crystal & space group & functional & shear modulus [GPa] & Young's modulus [GPa] \\
\hline
Ni3Zr4S8 & P3m1 & r2SCAN & 52 & 131 \\
InSn5Sb6 & P3m1 & r2SCAN+rVV10 & 28 & 71 \\
ZnB2Se4 & I-4 & r2SCAN & 45 & 111 \\
PbLaSn2SiP3S12 & P1 & r2SCAN & 17 & 41 \\
Al$_2$TeO$_6$ & P4$_2$/mnm & r2SCAN & 147 & 363 \\
Sc$_2$SbSe & Pmmn & r2SCAN & 48 & 119 \\
Hf$_9$Ti$_2$Sn$_5$O$_{32}$ & P2 & r2SCAN & 84 & 220 \\
Ti$_5$Si$_2$C$_3$ & R-3m & PBEsol & 143 & 342 \\
MgNiB$_4$ & Cmmm & r2SCAN & 119 & 296 \\
Ag$_2$Sc$_3$AsTe$_4$ & R-3m & r2SCAN+rVV10 & 18 & 49 \\
MoO3 & P21 & r2SCAN & 42.2 & 88.9 \\
Al$_3$Ge$_2$Sb$_3$ & R3m & r2SCAN & 34 & 86 \\
La4O4TeSe & Cmmm & r2SCAN+rVV10 & 35 & 92 \\
CaLa$_3$Si$_8$ & P6/mmm & PBEsol & 19 & 53 \\
Ga6Al4O15 & C2/m & r2SCAN & 90 & 233 \\
BeAlB & F-43m & r2SCAN+rVV10 & 142 & 322 \\
MnFeO$_2$ & P-4m2 & r2SCAN+U & 26 & 74 \\
MnCo$_2$Ga$_3$ & P4/mmm & r2SCAN & 64 & 164 \\
Li$_2$CuAs & F-43m & r2SCAN & 46 & 112 \\
TlPb$_2$ & P-3m1 & r2SCAN & 9 & 25 \\
ScZr2N3 & P63/mmc & r2SCAN+rVV10 & 157 & 387 \\
BeAlSiO$_3$N & P6$_3$/m & r2SCAN & 93 & 240 \\
ScHfTiN3 & P3m1 & r2SCAN & 178 & 432 \\
CuIn4Se6 & P1 & r2SCAN & 14 & 36 \\